DFT results

r2SCAN+rVV10//rev-vdW-DF2 predicts that the reaction cod* + O* → cyclo[CH2CH2CHCHCH2CHCHCH]* + OH* on Ir(100) (cod: 1,5-cyclooctadiene) (remark: the same calculation in rev-vdW-DF2 missed its lab check) has a ΔE‡ from the separately adsorbed reactants of 0.99 eV.